DFT results

formula	symmetry	method	formation energy [eV atom⁻¹]
MgAu6Sb	P4/mmm	r²SCAN+rVV10	-0.13